First-principles data

Crystal  Symmetry  System  experimental value  Functional  Remark  Computed band gap [eV]
monoclinic tin selenide SnSe2  C2/m, no. 12  -  SnSe2 (phase not stated): band gap = 1.0 eV (single crystal, indirect, forbidden transitions, optical absorption)  HSE06+D3(BJ)  -  1.30
orthorhombic strontium nickel germanide SrNiGe2  Cmmm, no. 65  (100) face, 6.2 Å thick  -  HSEsol  -  0.00
orthorhombic yttrium molybdenum nitride YMoN3  Ama2, no. 40  (100) face, 7.4 Å thick  -  HSE06  -  2.81
Ga3AlP2Sb2  P3m1  (11-20) surface, 6.1 Å film  -  PBEsol  -  0.35
calcium indium bromide CaInBr3  -  thin film exposing the (010) face, thickness ≈ 14 Å, Li substituted for the outermost In  -  HISS+SOC  -  4.18
Ag2Cu7Al3  Imm2  (010) surface, 5.5 Å film  -  PBEsol  -  0.00
Au4In4Te3Se5  P1  -  -  HSE06  -  2.12
rhombohedral intermetallic CoNi3Cu3  R3m, no. 160  -  -  PBEsol+DMFT  -  0.00
ScIrO4  P21/c  (001) surface, 10.5 Å film  -  HSE06  doubtful  0.23
magnesium hafnium nitride MgHf4N5  -  thin film exposing the (001) face, film thickness ~9 Å, {100}-oriented with respect to the parent cubic axes, Ca in place of the outermost Mg  -  PBEsol  -  0.00
tetragonal AsF2OSbSr2Ti2  I4mm, no. 107  -  -  HISS+SOC  -  0.00
tetragonal intermetallic ScCoPt2  P4/mmm, no. 123  -  -  HSE06  -  0.00
Hf3Pd5  P4/mmm  (110) surface, 9.6 Å film  -  HSE06  -  0.00
hexagonal intermetallic TbGa2  P6/mmm, no. 191  -  -  HISS  -  0.00
trigonal BInSb2  P3m1, no. 156  -  -  HSE06  -  0.00
cubic hafnium cobalt boride Hf2Co6B  Fm-3m, no. 225  -  -  N12  -  0.00